## orthorhombic GeS in No. 62, +1.8% shear strain between [100] and [010]
MS2 results
remark: doubtful
electron band mass: 0.29 m_e